## clean Al(111) surface, Cl atom (bonded to Al of the surface; one of 2 alike) of the adsorbed product of the step SiH2Cl* → SiH2* + Cl* (earlier: SiH2Cl2 dissociates at its bond to Cl), coverage 0.91 per nm²
PBEsol ΔSCF on r2SCAN+rVV10 geometries results
remark: not checked against measurements; the product may have lower forms
ΔBE(Cl 2p3/2) vs. Cl bonded to Si in SiH2Cl2(g) (adsorbate-free surface work function Φ added): -4.19 eV